Simulation summary

We ran RPBE + dilute-defect thermodynamics on ScAl intermetallic (Pm3̄m, No. 221) (Sc-rich by 0.2 at.%) (remark: the same calculation in r2SCAN missed its lab check on diffusion in compounds; a lower path may exist) and found that its Ea = E_f + Em for diffusion by the Sc interstitial mechanism at 300 °C, effective value is 4.32 eV.